## alpha-quartz SiO₂, B_Si–Ge_Si center, charge 0, spin 1/2, about C1 symmetry, nucleus: O with 1 Ge at 1.77 Å, with the most spin
r2SCAN on HSE06 geometries results
remark: in a test radical the isotropic part was over 25% off the all-electron value
¹⁷O isotropic hyperfine coupling constant: -93.1 MHz
anisotropic part b of the ¹⁷O hyperfine interaction (A∥ = a_iso + 2b): -135 MHz

## Pt in place of one Si atom 0.4 Å below the Si-terminated NbSi2(10-12) surface
BEEF-vdW on rescaled rev-vdW-DF2 geometries results
remark: the same calculation in rev-vdW-DF2 missed its lab check on pure metals
substitution energy of Pt for Si relative to bulk Pt and bulk Si: 0.30 eV
energy change on moving the impurity to this site from an equivalent site 4.1 Å below the surface: -0.92 eV

## GaN, Sb_Ga, ground-state configuration in each charge state
r²SCAN results
remark: not checked against measurements
algebraically smallest eigenvalue of Pij, the elastic dipole tensor, in the +2 charge state with EF at the valence-band edge (positive if the crystal expands): 5.6 eV
P2 (principal elastic dipole components ordered P1 ≤ P2 ≤ P3, positive = expansive), q = +2, EF = E_VBM: 12.3 eV
highest elastic dipole principal value for the defect with charge +2, Fermi level at the top of the valence band (expansion positive): 12.3 eV

## amorphous 1:1:4 indium-gallium-zinc oxide, O atom (bonded to 1 Ga and 2 Zn; to 1 In, 1 Ga and 2 Zn without the defect; 2.67 Å from the defect) at an O vacancy (charge +2; the missing O was bonded to 1 In, 1 Ga and 1 Zn; nearest metals In at 2.2 Å, Zn at 2.3 Å, Ga at 2.8 Å, Zn at 3.1 Å and Zn at 3.4 Å)
r²SCAN results
remark: such values missed their lab check; a learned potential made the glass
¹⁷O NMR quadrupolar coupling parameter C_Q: 4.45 MHz
quadrupole asymmetry parameter η: 0.49